600 °C-grown WS$_2$ + 50% WSe$_2$ alloy (anion share 0.1, Nb dopant at 10^19.8 atoms/cm³)
functional: VASP (PBEsol with hybrid band edges)
common logarithm of the number of holes per cubic centimeter: 18.82
supersaturation of the dopant: -0.0640 eV

GaAs doped to 10^19 cm⁻³ with magnesium, grown at 600 °C in 10^−1 bar of hydrogen with the anion chemical potential a fraction 0.5 of the way from the anion-poor to the anion-rich limit, and subsequently annealed at 450 °C
functional: our DFT code (r2SCAN)
common logarithm of the number of holes per cubic centimeter: 19.00
log10 of the compensating charge concentration in cm⁻³: 12.68
base-10 logarithm of the equilibrium solubility in cm⁻³: 18.87
supersaturation of the dopant: 0.0475 eV

GaAs doped to 10^19.2 cm⁻³ with beryllium, grown at 900 °C in 10^−1 bar of hydrogen with the anion chemical potential a fraction 0.7 of the way from the anion-poor to the anion-rich limit, and subsequently annealed at 400 °C
functional: VASP (PBEsol)
common logarithm of the number of holes per cubic centimeter: 19.20
acceptor energy level: 0.0202 eV
supersaturation of the dopant: -0.935 eV

diamond (C) with 10^19.7 cm⁻³ of boron incorporated during growth at 1700 °C
functional: VASP (PBEsol with hybrid band edges)
common logarithm of the number of holes per cubic centimeter: 17.65
base-10 logarithm of the equilibrium solubility in cm⁻³: 19.76
supersaturation of the dopant: -0.0437 eV

ZnTe, doped with 10^16.3 cm⁻³ Li, grown at 1000 °C with anion share 0.7 and 10^0 bar of hydrogen, annealed at 450 °C
functional: HSE (33% exact exchange) defect energies in mass action
common logarithm of the number of holes per cubic centimeter: 17.61
log10 of the compensating charge concentration in cm⁻³: 13.74

4H-SiC, doped with 10^18.34 cm⁻³ Al, grown at 1500 °C with anion share 1
functional: HSE06 defect energies in mass action
common logarithm of the number of holes per cubic centimeter: 17.29
log10 of the compensating charge concentration in cm⁻³: 12.67
supersaturation of the dopant: -0.628 eV

SnS, doped with 10^19.3 cm⁻³ Na, grown at 650 °C with anion share 1 and 10^0 bar of hydrogen
functional: our DFT code (r2SCAN)
remark: hydrogen from H2 or its compound with the anion, whichever gives it the lower chemical potential
common logarithm of the number of holes per cubic centimeter: 20.34
log10 of the compensating charge concentration in cm⁻³: 14.8
base-10 logarithm of the equilibrium solubility in cm⁻³: 20.68
supersaturation of the dopant: -0.383 eV

sample of ZnTe grown at 625 °C (anion share 0.8) with 10^18.3 As and 10^17 Cl dopant atoms per cubic centimeter
functional: VASP (PBEsol with hybrid band edges)
common logarithm of the number of holes per cubic centimeter: 17.97
base-10 logarithm of the equilibrium solubility in cm⁻³: 17.57
supersaturation of the dopant: 0.247 eV

GaSb, doped with 10^16.5 cm⁻³ Be, grown at 700 °C with anion share 0.5
functional: VASP (PBEsol)
common logarithm of the number of holes per cubic centimeter: 19.55
base-10 logarithm of the equilibrium solubility in cm⁻³: 20.40
supersaturation of the dopant: -0.996 eV

AlSb doped to 10^17.52 cm⁻³ with magnesium, grown at 680 °C in 10^−1 bar of hydrogen with the anion chemical potential a fraction 0.3 of the way from the anion-poor to the anion-rich limit, and subsequently annealed at 450 °C
functional: HSE (33% exact exchange) defect energies in mass action
common logarithm of the number of holes per cubic centimeter: 17.46
supersaturation of the dopant: -0.455 eV

500 °C-grown GaSb + 33% AlSb alloy (anion share 0.55, Zn dopant at 10^19.9 atoms/cm³)
functional: VASP (PBEsol)
common logarithm of the number of holes per cubic centimeter: 19.90
log10 of the compensating charge concentration in cm⁻³: 13.5
base-10 logarithm of the equilibrium solubility in cm⁻³: 20.47
supersaturation of the dopant: -0.275 eV

magnesium-doped CuScO$_2$ with a dopant concentration of 10^20.4 cm⁻³, grown at 1100 °C and a hydrogen partial pressure of 10^0 bar with anion and copper shares of 0.8 and 1 respectively
functional: VASP (PBEsol with hybrid band edges)
remark: hydrogen from H2 or its compound with the anion, whichever gives it the lower chemical potential
common logarithm of the number of holes per cubic centimeter: 17.86
log10 of the compensating charge concentration in cm⁻³: 20.37
base-10 logarithm of the equilibrium solubility in cm⁻³: 20.81
supersaturation of the dopant: -0.211 eV

WS2, doped with 10^17.5 cm⁻³ Nb, grown at 575 °C with anion share 0.7
functional: our DFT code (r2SCAN)
common logarithm of the number of holes per cubic centimeter: 17.17
acceptor energy level: 0.110 eV
base-10 logarithm of the equilibrium solubility in cm⁻³: 20.39
supersaturation of the dopant: -1.04 eV

BAs with Be impurities at 10^19 cm⁻³, grown at 900 °C under conditions corresponding to 0.5 on a scale from anion-poor (0) to anion-rich (1)
functional: VASP (PBEsol)
common logarithm of the number of holes per cubic centimeter: 19.00
acceptor energy level: 0.0454 eV
base-10 logarithm of the equilibrium solubility in cm⁻³: 19.87
supersaturation of the dopant: -0.384 eV

WS$_2$–MoS$_2$ alloy (30% MoS$_2$) doped with Ta to 10^20.7 cm⁻³, grown at 900 °C, anion share 0.7 and a hydrogen partial pressure of 10^−4 bar, with a post-growth anneal at 550 °C
functional: VASP (PBEsol with hybrid band edges)
remark: hydrogen from H2 or its compound with the anion, whichever gives it the lower chemical potential
common logarithm of the number of holes per cubic centimeter: 20.70
base-10 logarithm of the equilibrium solubility in cm⁻³: 20.53
supersaturation of the dopant: 0.191 eV

germanium containing 10^19.75 aluminum atoms per cm³, grown in a 10^−1.5 bar hydrogen atmosphere at 900 °C and then heat-treated at 725 °C
functional: VASP (PBEsol with hybrid band edges)
common logarithm of the number of holes per cubic centimeter: 19.75
log10 of the compensating charge concentration in cm⁻³: 12.3
base-10 logarithm of the equilibrium solubility in cm⁻³: 20.46
supersaturation of the dopant: -0.425 eV

GaP with Zn impurities at 10^17.05 cm⁻³, grown at 800 °C under conditions corresponding to 0.7 on a scale from anion-poor (0) to anion-rich (1)
functional: our DFT code (r2SCAN)
common logarithm of the number of holes per cubic centimeter: 17.02
base-10 logarithm of the equilibrium solubility in cm⁻³: 19.85
supersaturation of the dopant: -1.16 eV

crystal of MoS$_2$ grown under hydrogen at 10^0 bar, anion share 0.75 and a temperature of 1100 °C, with phosphorus doping of 10^17.85 per cm³
functional: VASP (PBEsol)
remark: hydrogen from H2 or its compound with the anion, whichever gives it the lower chemical potential
common logarithm of the number of holes per cubic centimeter: 17.52
log10 of the compensating charge concentration in cm⁻³: 13.03
base-10 logarithm of the equilibrium solubility in cm⁻³: 18.79
supersaturation of the dopant: -0.277 eV

germanium containing 10^18 gallium atoms per cm³ and grown at 900 °C
functional: VASP (PBEsol with hybrid band edges)
common logarithm of the number of holes per cubic centimeter: 18.00
acceptor energy level: 0.00817 eV
supersaturation of the dopant: -1.19 eV

MoTe$_2$ doped to 10^20.7 cm⁻³ with niobium, grown at 800 °C in 10^−3.5 bar of hydrogen with the anion chemical potential a fraction 0.7 of the way from the anion-poor to the anion-rich limit, and subsequently annealed at 425 °C
functional: VASP (PBEsol)
common logarithm of the number of holes per cubic centimeter: 20.70
acceptor energy level: 0.0592 eV
base-10 logarithm of the equilibrium solubility in cm⁻³: 21.20
supersaturation of the dopant: -0.242 eV

crystal of CuAlO$_2$ grown at anion share 1, copper share 0 and a temperature of 800 °C, with lithium doping of 10^16 per cm³
functional: our DFT code (r2SCAN)
common logarithm of the number of holes per cubic centimeter: 18.54
base-10 logarithm of the equilibrium solubility in cm⁻³: 18.79
supersaturation of the dopant: -0.595 eV

MoS2, doped with 10^20.7 cm⁻³ Nb and 10^20.15 cm⁻³ Cl, grown at 1100 °C with anion share 0.86
functional: our DFT code (r2SCAN)
common logarithm of the number of holes per cubic centimeter: 20.56
supersaturation of the dopant: 0.156 eV

silicon containing 10^20.3 gallium atoms per cm³ and grown at 550 °C
functional: VASP (PBEsol with hybrid band edges)
common logarithm of the number of holes per cubic centimeter: 20.19
log10 of the compensating charge concentration in cm⁻³: 19.19
supersaturation of the dopant: 0.653 eV

400 °C-grown SnS + 10% SnSe alloy (anion share 0.85, K dopant at 10^18.55 atoms/cm³)
functional: our DFT code (r2SCAN)
common logarithm of the number of holes per cubic centimeter: 19.68
log10 of the compensating charge concentration in cm⁻³: 12.11